Computed values

compound  space group  functional  remark  result
CuMn<sub>2</sub>F<sub>9</sub>  P-3m1, #164  r2SCAN+U  metallic, and in good metals electrons carry most of the heat  bulk/shear modulus ratio 2.38; longitudinal speed of sound 6.99 km s⁻¹; speed of sound (transverse waves) 3.63 km s⁻¹; average acoustic velocity 4.06 km s⁻¹; θ<sub>D</sub> 506 K; κ<sub>ph</sub>,min 1.4 W/m-K
KCu<sub>2</sub>SnF<sub>8</sub>  P-1, #2  r2SCAN+U  -  magnetization 0.065 T; spin polarisation P(E<sub>F</sub>) -100 %
Li<sub>2</sub>Pb(OH)<sub>6</sub>  P2<sub>1</sub>/c, #14  r2SCAN shifted to the HSE06 gap  -  long-wavelength limit of the optical refractive index n<sub>∞</sub> 1.70; ε<sub>∞</sub> 2.89; index of refraction n for 589 nm light 1.73; birefringence in the long-wavelength limit 0.044; 589 nm birefringence 0.049; reciprocal dispersive power 31
Hg<sub>3</sub>TiO<sub>2</sub>F<sub>6</sub>  R-3m, #166  r2SCAN+rVV10  -  distance to the convex hull 0.0 meV/atom; cohesion energy 3.69 eV atom⁻¹; crystallographic density D<sub>x</sub> 7.76 g/cm^3; formation enthalpy with spin-orbit coupling -2.166 eV atom⁻¹
Ba<sub>2</sub>Rh<sub>3</sub>AuSn<sub>4</sub>  P-4m2, #115  DFT-r2SCAN  -  mean atomic volume 24.1 A^3/atom
Cs<sub>4</sub>SrSn<sub>3</sub>Se<sub>9</sub>  R3, #146  r2SCAN+rVV10  -  principal component of the electric field gradient at the strontium site -1.11 ×10²¹ V/m²; EFG asymmetry (Sr) 0.00; magnitude of C<sub>Q</sub>(Sr) 8.20 MHz; maximum strontium nuclear quadrupole resonance (NQR) frequency 1.37 MHz; principal component of the electric field gradient at the tin site 9.83 ×10²¹ V/m²; EFG asymmetry (Sn) 0.85
MgPt2Zn2Ga2  R-3m  DFT-r2SCAN  -  magnitude of C<sub>Q</sub>(Zn) 9.35 MHz; maximum zinc nuclear quadrupole resonance (NQR) frequency 2.81 MHz; principal component of the electric field gradient at the gallium site 11.9 ×10²¹ V/m²; EFG asymmetry (Ga) 0.00; magnitude of C<sub>Q</sub>(Ga) 49.2 MHz; maximum gallium nuclear quadrupole resonance (NQR) frequency 24.6 MHz
Ca3Al3P  P21/m  DFT-r2SCAN  -  bare conduction-electron plasma energy E<sub>p</sub> 2.60 eV; minimum unscreened plasma energy over polarizations 0.75 eV; lowest bulk plasmon energy 12.98 eV; solar absorptance of an opaque sample 49 %; fraction of daylight transmitted by a 10-nm-thick film 21 %; spectral width of the hyperbolic regime 0.76 eV